Within r2SCAN+rVV10, a S dopant on an O site (3-fold site) in PdTeO3 (No. 11) (1 of 18 replaced) is found to have a lattice parameter a of 3.910 Å, a b of 6.452 Å, a lattice constant c of 6.347 Å, a mean dopant-site bond length (CN = 3) of 2.284 Å and a volume change per atom of 3.350 %.

A Mn dopant on an Ir site in Ir4Ni (No. 12) (1 of 24 replaced) was studied in PBEsol, where its density of states N(E) averaged over approximately EF ± 0.4 eV equals 1.148 states/eV per atom, its spin polarisation in the vicinity of the Fermi level equals 1.33 %, its net spin magnetisation per cell equals 2.901 μB and its maximum spin magnetic moment on a single atom equals 2.584 μB.

The (11-20) surface plane of Fe2Co3Ni2 (No. 160) (t_film = 3.7 Å) was studied in r2SCAN, where its E_vac − EF equals 4.07 eV.

A thin film exposing the (110) face of Sc2ZrZn (~9 Å thick, indexed on the ordered crystal's axes) was studied in PBEsol, where its density of states N(E) averaged over approximately EF ± 0.2 eV equals 1.020 states/eV per atom.